At the kinetic Monte Carlo on BEEF-vdW (VASP) level, oxygen on Zr(0001), after 1 L of O2 at 300 K shows a surface coverage of O atoms of 0.33 ML.
At the kinetic Monte Carlo on the mean of r2SCAN and BEEF-vdW level, chemisorbed oxygen on Ir(111) dosed at 200 K with 30 L of O2 shows a surface coverage of O atoms of 0.52 ML.
At the kinetic Monte Carlo on PET-MAD (a learned potential) level, chemisorbed oxygen on V(110) dosed at 250 K with 1 L of O2 shows a surface coverage of O atoms of 0.33 ML.
At the kinetic Monte Carlo on r2SCAN (VASP) level, oxygen on a monolayer of Pt on Ir(111), after 10 L of O2 at 450 K shows a surface coverage of O atoms of 0.00 ML.
At the kinetic Monte Carlo on BEEF-vdW (Quantum ESPRESSO) level, the oxygen left on a one-atom-thick palladium overlayer on the (111) face of gold by an exposure of 300 L to O2 at 600 K shows a surface coverage of O atoms of 0.11 ML.
At the kinetic Monte Carlo on the mean of r2SCAN and BEEF-vdW level, chemisorbed oxygen on Ru(0001) dosed at 400 K with 8 L of O2 shows a surface coverage of O atoms of 0.46 ML.
According to kinetic Monte Carlo on BEEF-vdW (VASP), the oxygen left on a one-atom-thick platinum overlayer on the (0001) face of ruthenium by an exposure of 30 L to O2 at 400 K has a surface coverage of O atoms of 0.00 ML.
According to kinetic Monte Carlo on the mean of r2SCAN and BEEF-vdW, the oxygen left on a one-atom-thick palladium overlayer on the (0001) face of ruthenium by an exposure of 30 L to O2 at 400 K has a surface coverage of O atoms of 0.00 ML.
At the kinetic Monte Carlo on the mean of r2SCAN and BEEF-vdW level, the oxygen left on a one-atom-thick rhodium overlayer on the (111) face of platinum by an exposure of 1000 L to O2 at 250 K shows a surface coverage of O atoms of 0.68 ML.
According to kinetic Monte Carlo on r2SCAN (VASP), oxygen on W(110), after 1000 L of O2 at 250 K has a surface coverage of O atoms of 0.99 ML.
According to kinetic Monte Carlo on the mean of r2SCAN and BEEF-vdW, chemisorbed oxygen on Al(111) dosed at 600 K with 300 L of O2 (remark: a bulk oxide is more stable) has a surface coverage of O atoms of 1 ML.
According to kinetic Monte Carlo on BEEF-vdW (VASP), the oxygen left on a one-atom-thick rhodium overlayer on the (0001) face of ruthenium by an exposure of 30 L to O2 at 200 K has a surface coverage of O atoms of 0.34 ML.
At the kinetic Monte Carlo on PET-MAD (a learned potential) level, chemisorbed oxygen on Nb(110) dosed at 600 K with 300 L of O2 shows a surface coverage of O atoms of 0.96 ML.
According to kinetic Monte Carlo on BEEF-vdW (VASP), oxygen on Pt(111), after 100 L of O2 at 300 K has a surface coverage of O atoms of 0.02 ML.